Simulation summary

At the r²SCAN level, SrAgIn (Imm2) shows a D(E) averaged from about 0.2 eV below to about 0.2 eV above EF of 0.519 states/eV per atom. At the r²SCAN level, Ti4C3 (R3m) (on the lattice of Mo4C3) shows a D(E) averaged from about 0.2 eV below to about 0.2 eV above EF of 0.501 states/eV per atom. According to LDA+SOC, NiSnO2 (P63/mmc) (remark: not the ground state) has a D(E) averaged from about 0.2 eV below to about 0.2 eV above EF of 0.647 states/eV per atom, a largest on-site spin moment of 1.055 μ_B and a largest magnitude of the atomic orbital moment μL of 0.101 μ_B. At the GGA-PBEsol level, Ti2Pt2NiCuAl2 (P-4m2) (at 10 GPa) shows a D(E) averaged from about 0.2 eV below to about 0.2 eV above EF of 0.617 states/eV per atom.